Computed values

DFT-LDA run on Pt2Se3Te in P3m1, neutral Pt-on-Te antisite (site 2 of 2), 36-atom cell (remark: doubtful: the average over energy may be far from the value at the Fermi level itself, and can even change the other way) finished: average DOS within approximately ±0.4 eV of the Fermi level = 0.276 states/eV per atom
vdW-DF-cx run on Bi1 Ge1 Y1 in Cmcm (remark: doubtful: it includes the strain energy of another functional's geometry) finished: enthalpy of formation = -0.7 eV atom⁻¹
HSE06+D3 run on Bi3Sb3Se4S2Te3 in P1 finished: effective mass of electrons = 0.15 m0
DFT (r2SCAN) run on A15 Zr3Au, neutral gold on the zirconium site (Au_Zr), supercell size: 32 atoms, chemical potential limit: Zr-rich finished: ΔE_f = 1.5 eV
hybrid DFT (HSE06) run on C2 Hf8 N3 in C2/m, neutral vacant hafnium site (Va_Hf) (next to 2 C and 2 N), 26-atom supercell finished: average DOS within approximately ±0.4 eV of the Fermi level = 0.335 states/eV per atom
DFT (r2SCAN) run on Hf2 N4 Nb1 V1 in Cm, (010)-oriented surface, 4.7 Å thick film finished: vacuum work function = 3.5 eV
DFT (PBEsol) run on Ti3Pt2NiGe3 in Imm2, (100) surface, 8.2 Å film finished: surface formation energy = 2.2 J m⁻²
PBEsol+SOC run on L12 Co3Pd, (111)-oriented surface, 4.1 Å thick film (remark: doubtful: it includes the strain energy of another functional's geometry) finished: surface formation energy = 2.1 J m⁻²
hybrid DFT (HSE06) run on As1 Ca2 N1 Zn1 in P21/m, (010)-oriented surface, 3.8 Å thick film finished: ionisation energy = 3.0 eV
rVV10 run on Ga1 I1 Y1 in P-3m1, free-standing 2D crystal, 1-layer slab finished: cleaving energy = 0.3 J m⁻²
DFT (PBEsol) run on Co1 P2 Sr1 V1 in I-4m2, manganese substitutional on cobalt (Mn_Co), 1-in-5 replacement finished: average DOS within approximately ±0.4 eV of the Fermi level = 0.826 states/eV per atom, spin polarization around the Fermi energy = 4.90 %, net μ_spin per cell = 0.536 μB, maximum local spin moment = 1.574 μB
DFT-LDA run on As3 B4 Ga2 Sb3 in P3m1, silicon substitutional on boron (Si_B) (site 3 of 4), 1-in-12 replacement (remark: doubtful: it includes the strain energy of another functional's geometry) finished: energy of substitution = 1.0 eV
DFT-LDA run on MgScZr2C in P4/mmm finished: average DOS within approximately ±0.4 eV of the Fermi level = 0.728 states/eV per atom
DFT (r2SCAN) run on Hf2 Rh4 Sc1 Zn1 in R-3m, cadmium substitutional on zinc (Cd_Zn), 1-in-4 replacement finished: energy of substitution = 0.5 eV
hybrid DFT (HSE06) run on Br6 Cd1 Cs1 Y1 in P312, (11-20)-oriented surface, 10.7 Å thick film finished: calculated direct gap E_g,dir = 4.412 eV
HISS+SOC run on MgTaPt2 in P4/mmm, (110) surface, 6.1 Å film finished: vacuum work function = 4.5 eV
DFT (r2SCAN) run on Ge1 Pb1 Si5 Sn1 in Cm, neutral vacant tin site (Va_Sn), 32-atom supercell finished: avg. 1NN radial relaxation around the defect (+ outward, − inward) = -0.481 Å, maximum host-atom displacement = 1.441 Å
EAM (force field) run on Cu4 Ni2 Pt1 in P-1 finished: volume = 11 Å³ per atom
DFT (PBEsol) run on K1 O2 Rh1 in R-3m, nitrogen substitutional on oxygen (N_O), N doping level: 7.14% finished: net μ_spin per cell = 1 μB, maximum local spin moment = 0.236 μB
DFT (PBEsol) run on Co1 Ge1 Y1 in P4/nmm finished: a-axis length = 3.987 Å, c lattice constant = 6.599 Å
hybrid DFT (HSE06) run on Al4 Co1 Ir1 Rh2 in R-3m, (11-20)-oriented surface, 10.4 Å thick film finished: average DOS within approximately ±0.2 eV of the Fermi level = 0.334 states/eV per atom
BEEF-vdW run on Ba1 Ni1 Si1 in Cmce, (001)-oriented surface, 11.3 Å thick film finished: vacuum work function = 4.0 eV
AM05 run on C1 N2 Nb3 in Immm (remark: doubtful: it includes the strain energy of another functional's geometry) finished: enthalpy of formation = -1.1 eV atom⁻¹
DFT (r2SCAN) run on Co1 Ge4 Ni1 Ru2 in Cm, (010)-oriented surface, 3.7 Å thick film finished: mean nearest-neighbor separation = 2.342 Å, extent of the slab's atomic coordinates along the surface normal = 3.153 Å, minimum distance between any two atoms = 2.289 Å
PET-OMat-S (machine-learned potential) run on Ir3 Ni2 Pt2 Ru1 Si8 in Cm finished: enthalpy of formation = -0.5 eV atom⁻¹
DFT (PBEsol) run on Bi1 Sc5 Si2 in Fmmm finished: average DOS within approximately ±0.4 eV of the Fermi level = 1.202 states/eV per atom
DFT (r2SCAN) run on F6 Hf1 Mn1 in Fm-3m, yttrium substitutional on hafnium (Y_Hf), 1-in-4 replacement finished: net μ_spin per cell = 19 μB, maximum local spin moment = 4.447 μB
r2SCAN+rVV10 run on Co4 Fe1 Ni4 in I4/mmm, (001)-oriented surface, 3.5 Å thick film (remark: doubtful: it includes the strain energy of another functional's geometry) finished: surface formation energy = 2.7 J m⁻²
DD-RSH-CAM run on CsGaH4 in Pnma, neutral Cs interstitial, 48-atom cell finished: calculated largest E_g near the Fermi energy = 6.022 eV, maximum local spin moment = 0.024 μB
WC run on Pb1 Te2 in Pa-3, (001)-oriented surface, 11.4 Å thick film finished: calculated direct gap E_g,dir = 0.421 eV
hybrid DFT (HSE06) run on Ag1 Au1 Pd6 in P4/mmm, neutral silver on the gold site (Ag_Au), 32-atom supercell, elemental reference states (remark: doubtful: it includes the strain energy of another functional's geometry) finished: ΔE_f = 0.0 eV
PET-OMat-S (machine-learned potential) run on Fe2 Mn4 Ni3 Pt1 in P4mm finished: lowest zone-centre optic mode frequency (negative when imaginary) = 67.64 cm^-1